compound  case  theory  remark  result
the aqueous cleavage of the Si-Si bond of Si(SiH3)3-SiH3 (a cluster model of silicon) by water  3 further explicit waters, in pure water, direct path with no adduct  PBE0-D3(BJ)/SMD//B3LYP-D4  this method missed its lab check; in ωB97M-V/SMD it lies below a neighboring minimum, so is no barrier from that side  Gibbs energy of the second transition state relative to the separated reactants (2 H transfers, 25 °C) 132.0 kJ/mol
Si-N bond-breaking reaction in wet etching of silicon nitride (modeled as a Si(NH2)3-NHSiH3 cluster) by aqueous HF2⁻ with NH4⁺  extra explicit H2O: 3, etchant: 1 mol/L, preassociated, mechanism: associative  r2SCAN-D4/SMD//B3LYP-D4  this method missed its lab check; in ωB97M-V/SMD it lies below a neighboring minimum, so is no barrier from that side  Gibbs energy of the second transition state relative to the separated reactants (H transfer, 25 °C) -25.0 kJ/mol; Gibbs energy of the fourth transition state relative to the separated reactants (Si-N breaks, 25 °C) -2.4 kJ/mol
Si–Cl bond-breaking reaction between the F⁻ anion and SiH3-Cl with water as solvent  plus 3 explicit H2O, etchant conc. 1 M, proceeding associatively  r2SCAN-D4/SMD//B3LYP-D4  this method missed its lab check; no saddle was found, so a constrained structure stands in for it  Gibbs energy of the second transition state relative to the separated reactants (Si-Cl breaks, 25 °C) -10.0 kJ/mol
Si–N bond-breaking reaction between HF2⁻ and a cluster mimicking silicon nitride (Si(NH2)2(OH)-N(SiH3)2) under aqueous conditions  plus 3 explicit H2O, etchant conc. 1 M, proceeding associatively  ωB97M-V/C-PCM//B3LYP-D4  this method missed its lab check; in ωB97M-V/SMD it lies below a neighboring minimum, so is no barrier from that side  Gibbs energy of the second transition state relative to the separated reactants (2 H transfers, 25 °C) 32.4 kJ/mol
oxidative attack of aqueous HO2⁻ on the Ge–Si bond of the GeH(SiH3)F–SiH3 cluster model of SiGe  3 more waters included explicitly, 1 mol dm⁻³ etchant, oxidation proceeds stepwise  ωB97M-V/SMD//B3LYP-D4  this method missed its lab check; the vibrations don't confirm a saddle  Gibbs energy of the second transition state relative to the separated reactants (Si-O forms and Ge-O breaks, 25 °C) 18.7 kJ/mol
rupture of the Si–N linkage of Si(NH2)2F-NHSiH3, a molecular model of silicon nitride, by HF together with H3PO4 in aqueous medium  extra explicit H2O: 3, etchant: 1 mol/L, preassociated, mechanism: associative  ωB97M-V/C-PCM//B3LYP-D4  this method missed its lab check; in ωB97M-V/SMD it lies below a neighboring minimum, so is no barrier from that side  Gibbs energy of the second transition state relative to the separated reactants (H transfer, 25 °C) -49.2 kJ/mol
HF-facilitated water attack on cluster-modeled SiO2 (Si(OH)3-OSiH3) with Si-O bond rupture in an aqueous medium  plus 3 explicit H2O, etchant conc. 1 M, proceeding associatively  ωB97M-V/SMD//B3LYP-D4  this method missed its lab check; in ωB97M-V/SMD it lies below a neighboring minimum, so is no barrier from that side  Gibbs energy of the second transition state relative to the separated reactants (H transfer, 25 °C) 80.8 kJ/mol; Gibbs energy of the third transition state relative to the separated reactants (H transfer, 25 °C) 82.8 kJ/mol; Gibbs energy of the fourth transition state relative to the separated reactants (Si-O breaks, 25 °C) 77.8 kJ/mol
aqueous cleavage of the Al-O bond of [Al(OH)3-OSi(OH)3]⁻ (a cluster model of a silicate of Al) by HF with H3O⁺  3 more waters included explicitly, 1 mol dm⁻³ etchant with its components already associated, metal first takes up the new ligand  PBE0-D3(BJ)/SMD//B3LYP-D4  this method missed its lab check; in ωB97M-V/SMD it lies below a neighboring minimum, so is no barrier from that side; includes the metal's uptake of water; the metal may hold too few waters; forms with a further bridge, which can be much lower, were left out  Gibbs energy of the second transition state relative to the separated reactants (H transfer, 25 °C) -51.2 kJ/mol
aqueous cleavage of the Si-N bond of Si(NH2)2F-NHSiH3 (a cluster model of silicon nitride) by acetic acid  plus 3 explicit H2O, etchant conc. 1 M, proceeding associatively  LC-ωPBE-D3(BJ)/SMD//B3LYP-D4  this method missed its lab check; in ωB97M-V/SMD it lies below a neighboring minimum, so is no barrier from that side  Gibbs energy of the second transition state relative to the separated reactants (H transfer, 25 °C) -7.6 kJ/mol; Gibbs energy of the fifth transition state relative to the separated reactants (H transfer, 25 °C) -17.3 kJ/mol
Si–Si bond cleavage in the SiGe cluster model SiH(GeH3)2-SiH3 by HF2⁻ in aqueous solution  plus 3 explicit H2O, etchant conc. 1 M, proceeding associatively  PBE0-D3(BJ)/SMD//B3LYP-D4  this method missed its lab check; no saddle was found, so a constrained structure stands in for it  Gibbs energy of the second transition state relative to the separated reactants (Si-Si breaks, 25 °C) 126.5 kJ/mol
aqueous cleavage of the Ge-O bond of GeH(GeH3)2-OH (a cluster model of germanium) by HF with H3O⁺  extra explicit H2O: 3, etchant: 1 mol/L, preassociated, mechanism: associative  ωB97M-V/C-PCM//B3LYP-D4  this method missed its lab check; no saddle was found, so a constrained structure stands in for it  Gibbs energy of the second transition state relative to the separated reactants (Ge-O breaks, 25 °C) 27.5 kJ/mol
the aqueous cleavage of the Si-O bond of Si(OSiH3)2F-OSiH3 (a cluster model of SiO2) by HF with H3PO4  3 further explicit waters, etchant at 1 mol/L, its parts already together, associative path  r2SCAN-D4/SMD//B3LYP-D4  this method missed its lab check; in ωB97M-V/SMD it lies below a neighboring minimum, so is no barrier from that side  Gibbs energy of the second transition state relative to the separated reactants (H transfer, 25 °C) 38.6 kJ/mol
Si–N bond-breaking reaction between OH⁻ and a cluster mimicking silicon nitride (Si(OH)3-NH2) under aqueous conditions  no further explicit waters, etchant at 1 mol/L, associative path  DLPNO-CCSD(T)/CBS//B3LYP-D4 plus ωB97M-V/SMD solvation  this method missed its lab check; in ωB97M-V/SMD it lies below a neighboring minimum, so is no barrier from that side; with so few waters the separated reactants lie too high, so the etchant seems too reactive  Gibbs energy of the second transition state relative to the separated reactants (Si-N breaks, 25 °C) -19.8 kJ/mol
breaking of the silicon–oxygen bond of SiF3–OB(OH)2, a molecular model of borosilicate glass, by solvent water with the aid of H3PO4  plus 3 explicit H2O, etchant conc. 1 M, proceeding associatively  ωB97M-V/SMD//B3LYP-D4  this method missed its lab check; in ωB97M-V/SMD it lies below a neighboring minimum, so is no barrier from that side  Gibbs energy of the second transition state relative to the separated reactants (H transfer, 25 °C) 18.6 kJ/mol; Gibbs energy of the third transition state relative to the separated reactants (H transfer, 25 °C) 37.7 kJ/mol
OH⁻-induced splitting of Ga(OH)2(H2O)-PH2 (GaP model cluster) at its Ga–P bond under aqueous conditions  with 3 extra water molecules treated explicitly, 1 mol L⁻¹ etchant, via hydrolysis  LC-ωPBE-D3(BJ)/SMD//B3LYP-D4  this method missed its lab check; in ωB97M-V/SMD it lies below a neighboring minimum, so is no barrier from that side; includes the metal's uptake of water; the metal may hold too few waters  Gibbs energy of the second transition state relative to the separated reactants (H transfer, 25 °C) 21.3 kJ/mol
aqueous etch step in which H2O cleaves the Ge-Ge bond of GeH(GeH3)(SiH3)-GeH3 (cluster model of SiGe)  direct reaction in pure water with 3 more waters included explicitly, no intermediate adduct  r2SCAN-D4/SMD//B3LYP-D4  this method missed its lab check; in ωB97M-V/SMD it lies below a neighboring minimum, so is no barrier from that side  Gibbs energy of the second transition state relative to the separated reactants (Ge-O breaks and H transfer, 25 °C) 154.0 kJ/mol